Computed values

Calculations on Zn on Ga's site next to interstitial F in wurtzite GaN (space group P63mc) (in its lowest form at each charge) with DD-r²SCAN (remark: not checked against measurements) yield a lowest principal value of the elastic dipole (positive if it expands the crystal) (charge 0) of 10.1 eV, a middle principal value of the elastic dipole (positive if it expands the crystal) (charge 0) of 12.3 eV and a highest principal value of the elastic dipole (positive if it expands the crystal) (charge 0) of 22.3 eV.
Calculations on the fluorine–carbon complex (F(O)–C(O)) in ordered Hf₀.₅Zr₀.₅O₂ (space group Pc, #7) (polar orthorhombic phase, Hf and Zr in alternate (001) planes, charge -2, spin 1/2, on the O site with 1 Hf and 2 Zr at a mean 2.11 Å and the O site with 2 Hf and 2 Zr at a mean 2.19 Å, about C1 symmetry, nucleus: O with 2 Zr at 2.01 to 2.20 Å and 1 Hf at 2.08 Å, 2.2 Å from the atom with the most spin) with DD-PBE0 on HSE06 geometries yield an isotropic ¹⁷O hyperfine coupling a of -5.75 MHz, an axial ¹⁷O hyperfine coupling b (A∥ = a + 2b) of -3.87 MHz, a quadrupole coupling eQVzz/h of ¹⁷O of 1.90 MHz and a net spin on the atom (in its Voronoi cell) of 0.057 electrons.